V2Si4O11 (P-1, triclinic) | Boltzmann equation in r²SCAN+U | wave-like tunneling fraction of the lattice thermal conductivity at room temperature from the Boltzmann transport equation with r2SCAN+U: 19.00 % | mean phonon Γ/ω at room temperature (r2SCAN+U BTE): 2.60 %
HoFeO3 (Pnma) | Boltzmann equation in r²SCAN+U | wave-like tunneling fraction of the lattice thermal conductivity at room temperature from the Boltzmann transport equation with r2SCAN+U: 8.73 % | mean fractional phonon linewidth ⟨Γ/ω⟩ at room temperature from r²SCAN+U: 2.5 %
spinel nickel germanate | Boltzmann equation in r²SCAN+U | wave-like tunneling fraction of the lattice thermal conductivity at room temperature from the Boltzmann transport equation with r2SCAN+U: 1.00 % | mean phonon Γ/ω at room temperature (r2SCAN+U BTE): 0.90 %
Ca2MnTiO6 (P21/c, monoclinic) | Boltzmann equation in r²SCAN+U | wave-like tunneling fraction of the lattice thermal conductivity at room temperature from the Boltzmann transport equation with r2SCAN+U: 12.50 % | mean fractional phonon linewidth ⟨Γ/ω⟩ at room temperature from r²SCAN+U: 2.0 %
YAgCr2O8 (I-4, tetragonal) | Boltzmann equation in r²SCAN+U | wave-like tunneling fraction of the lattice thermal conductivity at room temperature from the Boltzmann transport equation with r2SCAN+U: 16.62 % | lattice thermal conductivity anisotropy κ_max/κ_min at room temperature (r2SCAN+U, BTE): 1.39 | κ_lat along the lowest-conductivity axis (T = 300 K, BTE, r²SCAN+U): 1.76 W/m-K | mean phonon Γ/ω at room temperature (r2SCAN+U BTE): 2.77 % | r2SCAN+U direction-averaged lattice thermal conductivity κL at room temperature: 2.21 W/m-K
Sr3Fe2O5 (Immm, orthorhombic) | Boltzmann equation in r²SCAN+U | wave-like tunneling fraction of the lattice thermal conductivity at room temperature from the Boltzmann transport equation with r2SCAN+U: 8.93 % | mean fractional phonon linewidth ⟨Γ/ω⟩ at room temperature from r²SCAN+U: 3.0 %
HfSnO4 (Cmmm, orthorhombic) | Boltzmann equation in r²SCAN+U | wave-like tunneling fraction of the lattice thermal conductivity at room temperature from the Boltzmann transport equation with r2SCAN+U: 1.01 % | lattice thermal conductivity anisotropy κ_max/κ_min at room temperature (r2SCAN+U, BTE): 1.84 | κ_lat along the lowest-conductivity axis (T = 300 K, BTE, r²SCAN+U): 25.41 W/m-K | mean phonon Γ/ω at room temperature (r2SCAN+U BTE): 1.04 % | r2SCAN+U direction-averaged lattice thermal conductivity κL at room temperature: 33.1 W/m-K
MgTiV(PO4)3 (R3c, rhombohedral) | Boltzmann equation in r²SCAN+U | wave-like tunneling fraction of the lattice thermal conductivity at room temperature from the Boltzmann transport equation with r2SCAN+U: 23.32 % | mean phonon Γ/ω at room temperature (r2SCAN+U BTE): 2.36 %
ZnMnTeO6 (P-31c) | Boltzmann equation in r²SCAN+U | wave-like tunneling fraction of the lattice thermal conductivity at room temperature from the Boltzmann transport equation with r2SCAN+U: 3.42 % | mean fractional phonon linewidth ⟨Γ/ω⟩ at room temperature from r²SCAN+U: 1.4 %
CoP2O6 (C2/c) | Boltzmann equation in r²SCAN+U | wave-like tunneling fraction of the lattice thermal conductivity at room temperature from the Boltzmann transport equation with r2SCAN+U: 31.22 % | mean fractional phonon linewidth ⟨Γ/ω⟩ at room temperature from r²SCAN+U: 4.3 %
Sc2TiO5 (Cmc21, orthorhombic) | Boltzmann equation in r²SCAN+U | wave-like tunneling fraction of the lattice thermal conductivity at room temperature from the Boltzmann transport equation with r2SCAN+U: 6.48 % | lattice thermal conductivity anisotropy κ_max/κ_min at room temperature (r2SCAN+U, BTE): 1.22 | κ_lat along the lowest-conductivity axis (T = 300 K, BTE, r²SCAN+U): 8.36 W/m-K | mean phonon Γ/ω at room temperature (r2SCAN+U BTE): 2.12 % | orientation-averaged phonon thermal conductivity at room temperature from r²SCAN+U Boltzmann transport calculations: 9.58 W/m-K
Sm2MnTiO6 (P21/c, monoclinic) | Boltzmann equation in r²SCAN+U | wave-like tunneling fraction of the lattice thermal conductivity at room temperature from the Boltzmann transport equation with r2SCAN+U: 12.16 % | mean fractional phonon linewidth ⟨Γ/ω⟩ at room temperature from r²SCAN+U: 3.2 %
CaVP2O7 (P-1, triclinic) | Boltzmann equation in r²SCAN+U | wave-like tunneling fraction of the lattice thermal conductivity at room temperature from the Boltzmann transport equation with r2SCAN+U: 17.03 % | mean phonon Γ/ω at room temperature (r2SCAN+U BTE): 2.43 %
dicalcium cuprate (Immm, orthorhombic) | Boltzmann equation in r²SCAN+U | wave-like tunneling fraction of the lattice thermal conductivity at room temperature from the Boltzmann transport equation with r2SCAN+U: 3.74 % | mean phonon Γ/ω at room temperature (r2SCAN+U BTE): 2.08 %
beta-chromium phosphate | Boltzmann equation in r²SCAN+U | wave-like tunneling fraction of the lattice thermal conductivity at room temperature from the Boltzmann transport equation with r2SCAN+U: 0.70 % | mean phonon Γ/ω at room temperature (r2SCAN+U BTE): 0.66 %
inverse spinel FeGa2O4 (Imma, orthorhombic) | Boltzmann equation in r²SCAN+U | wave-like tunneling fraction of the lattice thermal conductivity at room temperature from the Boltzmann transport equation with r2SCAN+U: 2.27 % | mean phonon Γ/ω at room temperature (r2SCAN+U BTE): 1.52 %